## TiNb6Pt (Amm2)
r2SCAN results
permittivity at 633 nm (ε1): -13
permittivity at 633 nm (ε2): 26

## La2Se9U2 (No. 51)
r2SCAN+rVV10 results
permittivity at 633 nm (ε1): 4.7
permittivity at 633 nm (ε2): 5.4

## Ca6LaTe8 (No. 225)
r2SCAN+rVV10 results
permittivity at 633 nm (ε1): 5.8
permittivity at 633 nm (ε2): 0.05

## InNb3Rh4 (No. 51)
r2SCAN results
permittivity at 633 nm (ε1): -1.1
permittivity at 633 nm (ε2): 28

## Au2La8Ru (No. 12)
r2SCAN results
permittivity at 633 nm (ε1): -8.2
permittivity at 633 nm (ε2): 21

## CoFeGa2 (No. 139)
r2SCAN results
permittivity at 633 nm (ε1): 1.4
permittivity at 633 nm (ε2): 22

## CuIrRh3 (No. 2)
r2SCAN results
permittivity at 633 nm (ε1): -33
permittivity at 633 nm (ε2): 34

## Fe2Pd3Pt (No. 65)
r2SCAN results
permittivity at 633 nm (ε1): -7.0
permittivity at 633 nm (ε2): 26

## CuSn4 (No. 123)
r2SCAN results
permittivity at 633 nm (ε1): -32
permittivity at 633 nm (ε2): 15

## Sc2GaSi2 (P4/mbm)
r2SCAN results
permittivity at 633 nm (ε1): 8.2
permittivity at 633 nm (ε2): 24

## cubic H2Yb
r2SCAN results
permittivity at 633 nm (ε1): -0.31
permittivity at 633 nm (ε2): 1.6

## Co7Ni (No. 225)
r2SCAN results
permittivity at 633 nm (ε1): -9.5
permittivity at 633 nm (ε2): 20

## La2GaBi4 (P-4m2)
r2SCAN+rVV10 results
permittivity at 633 nm (ε1): 3.3
permittivity at 633 nm (ε2): 22

## Nb2O6SrTa2 (No. 123)
r2SCAN results
permittivity at 633 nm (ε1): 8.1
permittivity at 633 nm (ε2): 7.9

## BiMg2Sc (No. 123)
r2SCAN results
permittivity at 633 nm (ε1): 0.25
permittivity at 633 nm (ε2): 16

## AlGaTa6 (No. 148)
r2SCAN results
permittivity at 633 nm (ε1): 2.4
permittivity at 633 nm (ε2): 27